{"formula": "non-crystalline InGaZnO4", "case": "In atom (bonded to 5 O; 3.28 Å from the defect) at interstitial H (charge -1; as a hydroxyl; nearest metals Ga at 2.5 Å, In at 2.6 Å, Zn at 2.8 Å, Zn at 2.9 Å and In at 3.1 Å)", "xc": "DFT-r2SCAN", "remark": "such values missed their lab check, which had only other elements; a learned potential made the glass; it may ionize in a larger cell; metals trap two of the electrons, and in HSE06 such forms are almost never as stable as charge +1; the sign means little, as η is near 1", "quadrupole coupling C_Q of ¹¹⁵In [MHz]": -167, "field-gradient asymmetry η": 0.96}